Calculated properties

Q: What does optPBE-vdW give for monoclinic La₂YF₃Br₆ (space group C2/m)?
A: The computed band gap is 3.61 eV.